Computed values

Compound; Case; Theory; Separation between the lead atom and each of its 4 nearest germanium atoms [Å]; Pb–Ge bond-stretching force constant (4 nearest Ge neighbours) [eV/Å²]
Ge; substitutional Pb atom (Pb_Ge), neutral; HSE06; 2.63; 7.5